Computed values

crystal & case & method & remark & stable charge state at the a-InGaZnO4 VBM [e] & q at EF = E_CBM of amorphous InGaZnO4 [e] \\
\hline
N on O's site with added H near the interface of amorphous SiO2 on amorphous InGaZnO4 & 6.5 Å into the amorphous InGaZnO4 from interface 1 & HSE06 hybrid DFT & one site in one model; shallow levels aren't counted; the passivant doesn't stay bonded at the defect; includes a wider rearrangement of the stack; a more oxidized form may be more stable & 6 & 0.00 \\